Computed values

amorphous Si67La19Ti14 oxide by r2SCAN+rVV10 (remark: a learned potential made the glass) → 300 K min. thermal conductivity (Cahill-Pohl) 0.88 W m⁻¹ K⁻¹, high-temperature minimum thermal conductivity (Cahill model) 0.98 W m⁻¹ K⁻¹, longitudinal sound speed cL 4.87 km s⁻¹, shear wave speed 2.74 km s⁻¹
amorphous In76Sn17Hf7 oxide by r2SCAN+rVV10 (remark: a learned potential made the glass) → harmonic specific heat at 100 K 0.159 J g⁻¹ K⁻¹, harmonic specific heat at 150 K 0.230 J g⁻¹ K⁻¹, harmonic specific heat at 200 K 0.284 J g⁻¹ K⁻¹, harmonic specific heat at 250 K 0.324 J g⁻¹ K⁻¹, harmonic specific heat at room temperature 0.352 J g⁻¹ K⁻¹, harmonic specific heat at 400 K 0.387 J g⁻¹ K⁻¹